PBE gives the (11-20) surface of B3BiAsSb (P3m1) (7.3 Å film) an ionization potential (IP) of 4.59 eV.
HSE06 predicts that half-Heusler ScAuSn(110) surface (F-43m, #216) (film thickness 9.2 Å) has an ionization potential (IP) of 4.04 eV.
PBE0@PBE predicts that wurtzite GaN(10-10) surface (film thickness 8.3 Å) has an ionization potential (IP) of 6.90 eV. In experiments on GaN (P63mc), the ionisation energy is 7.5 eV (p-type; sum of electron affinity and band gap).
PBE+D3(BJ) predicts that a (110) film of Ge2N2O (about 9 Å thick) has an ionization potential (IP) of 6.81 eV.
PBE+D3 gives a (110)-cut slab of InSb (≈9 Å thick, Sb → As substitution at the outermost Sb sites) an ionization potential (IP) of 4.73 eV.
PBEsol predicts that Rb$_2$PdC$_2$(11-20) surface (P-3m1, #164) (film thickness 5.3 Å) has an ionization potential (IP) of 1.61 eV.
PBE predicts that Sc$_2$CSe(11-20) surface (P3m1, #156) (film thickness 3.8 Å) has an ionization potential (IP) of 4.72 eV.
PBEsol predicts that a nanosheet of HfSSe (P2/m, #10) (3 ML) has an ionization potential (IP) of 5.72 eV.